Simulation summary

compound & space group & method & conduction-band effective mass [m₀] \\
\hline
GeHfO4 & F-43m, #216 & GGA-PBE & 0.77 \\